DFT results

crystal	functional	remark	result
bilayer of SnI$_{2}$	r²SCAN+rVV10	-	ideal work of separation 0.185 J m-2; interlayer shear force constant per unit area 8.79 GPa/nm; z$_{min}$(upper-layer nuclei) − z$_{max}$(lower-layer nuclei) 3.33 Å
P-6m2 NbN(10-11) on Im-3m W(111)	r²SCAN+rVV10	-	work of separation W$_{sep}$ 5.11 J m-2; d$_{min}$ (film–substrate) 2.04 Å; contact potential V$_{c}$ -0.709 eV
fcc Al(100)/η′-Cu$_{6}$Sn$_{5}$(110)	r²SCAN+rVV10	-	work of separation W$_{sep}$ 1.81 J m-2; d$_{min}$ (film–substrate) 2.44 Å; contact potential V$_{c}$ -0.120 eV
Pm-3m YMg(100) on Fddd TiSi2(111), fit 3	r²SCAN+rVV10	-	work of separation W$_{sep}$ 3.06 J m-2; d$_{min}$ (film–substrate) 2.73 Å; contact potential V$_{c}$ -1.53 eV
emplectite BiCuS$_{2}$(001)/tetragonal AlGaAs$_{2}$(001) [zincblende (100)]	r²SCAN+rVV10	-	work of separation W$_{sep}$ 0.488 J m-2; d$_{min}$ (film–substrate) 2.35 Å; dipole potential step across the interface -0.145 eV
P4/nmm PaAs2(001) on Fm-3m PaAs(100)	r²SCAN+rVV10	-	work of separation W$_{sep}$ 2.19 J m-2; d$_{min}$ (film–substrate) 2.79 Å; contact potential V$_{c}$ 1.34 eV
tetragonal La$_{2}$Pd$_{2}$O$_{5}$(110)/orthorhombic SiS$_{2}$(100)	r²SCAN+rVV10	-	work of separation W$_{sep}$ 0.440 J m-2; d$_{min}$ (film–substrate) 3.01 Å; dipole potential step across the interface -1.11 eV
hexagonal CdSe(11$\bar{2}$0)/orthorhombic GeAsSe(001)	r²SCAN+rVV10	-	work of separation W$_{sep}$ 0.221 J m-2; d$_{min}$ (film–substrate) 3.52 Å; dipole potential step across the interface 0.0457 eV
rock-salt LaBi(100)/zircon-type HfSiO$_{4}$(110)	r²SCAN+rVV10	this method failed a lab check: work of separation	work of separation W$_{sep}$ 0.618 J m-2
tetragonal Ba$_{2}$CaWO$_{6}$(001)/tetragonal HfO$_{2}$(001)	r²SCAN+rVV10	-	work of separation W$_{sep}$ 1.49 J m-2; d$_{min}$ (film–substrate) 2.08 Å; dipole potential step across the interface -1.79 eV
orthorhombic PtF$_{4}$(100)/trigonal HfS$_{2}$(0001)	r²SCAN+rVV10	-	work of separation W$_{sep}$ 0.307 J m-2; d$_{min}$ (film–substrate) 2.74 Å; dipole potential step across the interface 2.91 eV
tetragonal AgLaOS(001)/tetragonal PbTiO$_{3}$(100)	r²SCAN+rVV10	-	work of separation W$_{sep}$ 1.26 J m-2; d$_{min}$ (film–substrate) 2.46 Å; dipole potential step across the interface -1.68 eV
half-Heusler LiZnN(110)/cubic antiperovskite Ca$_{3}$PN(110)	r²SCAN+rVV10	-	work of separation W$_{sep}$ 1.48 J m-2; d$_{min}$ (film–substrate) 1.86 Å; dipole potential step across the interface 2.64 eV
rhombohedral Al$_{2}$O$_{3}$(0001)/rhombohedral GeSb$_{2}$Te$_{4}$(0001)	r²SCAN+rVV10	-	work of separation W$_{sep}$ 0.384 J m-2; d$_{min}$ (film–substrate) 2.90 Å; dipole potential step across the interface 0.692 eV
tetragonal Ti$_{3}$Ge(110)/bcc W(110)	r²SCAN+rVV10	-	work of separation W$_{sep}$ 4.38 J m-2; d$_{min}$ (film–substrate) 2.54 Å; contact potential V$_{c}$ -1.17 eV
TiO$_{2}$(100) [P4$_{2}$/mnm]/tetragonal Sr$_{4}$P$_{2}$O(001), coincidence cell 3	r²SCAN+rVV10	-	work of separation W$_{sep}$ 0.931 J m-2; d$_{min}$ (film–substrate) 2.41 Å; dipole potential step across the interface 2.11 eV
Im-3m Cr(100) on Pm-3m YMg(100)	r²SCAN+rVV10	-	work of separation W$_{sep}$ 2.26 J m-2; d$_{min}$ (film–substrate) 2.72 Å; contact potential V$_{c}$ 0.807 eV
trigonal MgI$_{2}$(0001)/trigonal SrMg$_{2}$N$_{2}$(0001)	r²SCAN+rVV10	-	work of separation W$_{sep}$ 0.239 J m-2; d$_{min}$ (film–substrate) 3.29 Å; dipole potential step across the interface -0.337 eV
cubic Ar(100)/monoclinic La$_{2}$Si$_{2}$O$_{7}$(011)	r²SCAN+rVV10	-	work of separation W$_{sep}$ 0.163 J m-2; d$_{min}$ (film–substrate) 3.26 Å; dipole potential step across the interface 0.0954 eV
bcc Mo(100)/cubic CsH(100)	r²SCAN+rVV10	this method failed a lab check: work of separation	work of separation W$_{sep}$ 1.18 J m-2
P-6m2 InSe(0001) on I4/mmm Ca4Bi2O(001)	r²SCAN+rVV10	-	work of separation W$_{sep}$ 0.346 J m-2; d$_{min}$ (film–substrate) 3.34 Å; dipole potential step across the interface 0.376 eV
orthorhombic Sr$_{3}$GeO(100)/cubic GaAs(110)	r²SCAN+rVV10	-	work of separation W$_{sep}$ 1.13 J m-2; d$_{min}$ (film–substrate) 2.31 Å; dipole potential step across the interface -2.60 eV
interface between Hf(0001) and Hf-terminated SrHfO$_{3}$(101) (orthorhombic perovskite type)	r²SCAN+rVV10	this method failed a lab check: a work of adhesion's change between two substrates	work of separation W$_{sep}$ 2.03 J m-2; W$_{ad}$ (capped at 2γ_metal) 2.03 J m-2; contact angle (CA) 93.5 °
P4/mbm Nb3Si2(110) on Pm-3m KMgF3(110)	r²SCAN+rVV10	this method failed a lab check: work of separation	work of separation W$_{sep}$ 0.899 J m-2